Simulation summary

SrAsH [P21/m], neutral Sr vacancy, 48-atom cell, from the pure elements | LDA (remark: doubtful: it includes the strain energy of another functional's geometry) | formation energy E_f 4.89 eV
Ca2Ir3AuGe4 [#115], neutral V_Au defect, 40-atom cell, from the pure elements | GGA-PBEsol | formation energy E_f 0.13 eV
La3Pt2NiIn3 [P31m], neutral In interstitial, 27-atom cell, from the pure elements | GGA-PBEsol | formation energy E_f 2.75 eV
Mg2CdZn2O5 [#166], neutral H_i defect, 40-atom cell, from the pure elements | LDA (remark: doubtful: it includes the strain energy of another functional's geometry) | formation energy E_f 1.30 eV
Y2Pt3CuGa4 [#115], neutral Pt_Ga defect (site 3 of 3), 30-atom cell, from the pure elements | GGA-PBEsol (remark: doubtful: it relaxed to a cell whose proportions differ from the given one's by over 8%) | formation energy E_f 0.65 eV
ScNbPd14 [#123], neutral V_Pd defect (site 1 of 5), 32-atom cell, from the pure elements | GGA-PBEsol | formation energy E_f 1.59 eV
YPd5Sn [#123], neutral V_Pd defect (12-fold site), 28-atom cell, from the pure elements | mBEEF (remark: doubtful: it includes the strain energy of another functional's geometry) | formation energy E_f 1.68 eV
Ir2CuZn5 [I4/mmm], neutral Zn vacancy (next to 4 Ir and 8 Zn), 32-atom cell, from the pure elements | r²SCAN | formation energy E_f 0.94 eV
InGa4AlSb6 [#6], neutral V_Ga defect (site 2 of 4), 24-atom cell, from the pure elements | LDA (remark: doubtful: it includes the strain energy of another functional's geometry) | formation energy E_f 2.21 eV
WMoSTe3 [#6], neutral V_Mo defect (8-fold site), 24-atom cell, from the pure elements | r²SCAN+rVV10 | formation energy E_f 2.58 eV
BaIrPtGa2 [#129], neutral Pt_Ir defect, 30-atom cell, from the pure elements | r²SCAN+SOC (remark: doubtful: it includes the strain energy of another functional's geometry) | formation energy E_f -0.80 eV
CdSnBi2 [#122], neutral V_Sn defect, 32-atom cell, from the pure elements | LDA (remark: doubtful: it includes the strain energy of another functional's geometry) | formation energy E_f 1.96 eV
Pb2SnS2Te [#164], neutral Sn_Pb defect, 24-atom cell, from the pure elements | r²SCAN | formation energy E_f 0.34 eV
AgAuS2 [#14], neutral V_Au defect, 32-atom cell, from the pure elements | HSE (remark: doubtful: it includes the strain energy of another functional's geometry) | formation energy E_f 3.02 eV
ThP2S6 [#84], neutral V_S defect (2-fold site), 36-atom cell, from the pure elements | MACE-MPA-0 (machine-learned potential) | formation energy E_f 1.15 eV
RuCuZn2 [#123], neutral V_Cu defect, 32-atom cell, from the pure elements | GGA-PBEsol | formation energy E_f 1.01 eV
CdMg4ZnO6 [Cm], neutral Mg vacancy (site 1 of 4), 36-atom cell, from the pure elements | MACE-MPA-0+D3(BJ) (machine-learned potential) | formation energy E_f 7.09 eV
Ni2CuAl3 [#11], neutral V_Cu defect, 24-atom cell, from the pure elements | r²SCAN | formation energy E_f 0.34 eV
TiAgAl2 [P4mm], neutral Ag vacancy, 32-atom cell, from the pure elements | HSE (remark: doubtful: it includes the strain energy of another functional's geometry) | formation energy E_f 0.95 eV
Ba3Sr2Ca [#65], neutral Sr_i defect, 24-atom cell, from the pure elements | GGA-PBEsol | formation energy E_f 1.20 eV
Cu8In3Sn [#156], neutral V_In defect (next to 12 Cu and 4 In), 36-atom cell, from the pure elements | PET-OMat-S (machine-learned potential) | formation energy E_f 0.24 eV
MgSc2Sn [#123], neutral Mg_Sn defect, 32-atom cell, from the pure elements | r²SCAN | formation energy E_f 1.76 eV
NbWGe2Si2 [P4mm], neutral Si vacancy (next to 1 Ge, 1 Nb, 4 Si and 4 W), 24-atom cell, from the pure elements | GGA-PBEsol | formation energy E_f 3.33 eV
In2Al2AsSb3 [#1], neutral Al_As defect, 32-atom cell, from the pure elements | HSE (remark: doubtful: it includes the strain energy of another functional's geometry) | formation energy E_f 2.92 eV